Simulation summary

Within r²SCAN, lanthanum ytterbium oxide perovskite (T = 300 K) is found to have a phononic part of the thermal conductivity of 2.8 W m⁻¹ K⁻¹, a phonon thermal conductivity of the isotopically pure crystal of 2.9 W m⁻¹ K⁻¹, a polycrystalline lattice thermal conductivity (100 nm grain size) of 2.0 W m⁻¹ K⁻¹, a lattice contribution to the thermal diffusivity of 1.2 mm²/s, an isochoric heat capacity per unit volume of 2.39 MJ/(m³ K) and a heat-capacity-weighted anharmonic linewidth (% of frequency) of 4.0.

MnP-type cobalt arsenide was studied in r²SCAN, where its mean on-site force constant Φ_ii of Co equals 146 N/m and its mean on-site force constant Φ_ii of As equals 184 N/m.

Within HSE06 + spin-orbit coupling, positive charge carriers (holes) in Pt2Sc2O7 (space group Fd-3m) is found to have a thermoelectric power at 900 K and a carrier density of 1e+18 cm⁻³ of 837 μV/K, a thermoelectric power at 900 K and a carrier density of 1e+19 cm⁻³ of 639 μV/K, a thermoelectric power at 900 K and a carrier density of 1e+20 cm⁻³ of 440 μV/K and a thermoelectric power at 900 K and a carrier density of 1e+21 cm⁻³ of 241 μV/K.

Within r²SCAN+rVV10, Ba3Sn2S7 (space group P21/c) is found to have a phonon free energy at 50 K of 30 meV atom⁻¹, a phonon free energy at 100 K of 25 meV atom⁻¹, a phonon free energy at 200 K of 2 meV atom⁻¹, a phonon free energy at 298 K of -31 meV atom⁻¹, a phonon free energy at 600 K of -175 meV atom⁻¹ and a phonon free energy at 1000 K of -426 meV atom⁻¹.

LaCoAl4 (space group Pmma) was studied in r²SCAN + spin-orbit coupling (remark: The undoped crystal's own electrons and holes change the coefficient by 10 μV/K or more up to 10²⁰ per cm³ at 300 K, up to 10²¹ at 600 K and up to 10²¹ at 900 K, and the second set's often at heavier doping and lower temperature too. Those values, of which some even have their sign reversed, hang on the overlap, and on giving electrons and holes the same relaxation time. HSE06 gives these bands no gap), where its thermopower S (undoped, T = 300 K) equals -5 μV/K, its thermopower S (undoped, T = 600 K) equals -9 μV/K and its thermopower S (undoped, T = 900 K) equals -8 μV/K.

Within r²SCAN+U and HSE06, CoMnP2O7 (space group P1) is found to have a longitudinal piezoelectric e constant maximised over direction of 0.65 C m⁻², a maximum longitudinal piezoelectric strain coefficient of 10.2 pC/N, a maximum shear piezoelectric response d_shear of 19.8 pC/N, a magnitude of the piezoelectric charge constant under hydrostatic pressure of 2.2 pC/N, a highest longitudinal piezoelectric coefficient g of 101 mV m/N and a highest electromechanical coupling constant K² (thickness mode) of 2.2 %.

Within r²SCAN + spin-orbit coupling, holes in C12H8FeN10 (space group C2/m) is found to have a thermoelectric power at 300 K and a carrier density of 1e+18 cm⁻³ of 680 μV/K, a thermoelectric power at 300 K and a carrier density of 1e+19 cm⁻³ of 482 μV/K, a thermoelectric power at 300 K and a carrier density of 1e+20 cm⁻³ of 284 μV/K and a thermoelectric power at 300 K and a carrier density of 1e+21 cm⁻³ of 90 μV/K.

Ga2SeS2 (space group I41md) was studied in r²SCAN+rVV10 and r²SCAN, where its Fröhlich α (holes) equals 1.52, its stabilisation energy of the hole polaron equals 53 meV, its m* (hole polaron) equals 2.1 m₀ and its effective longitudinal optical phonon frequency equals 34 meV.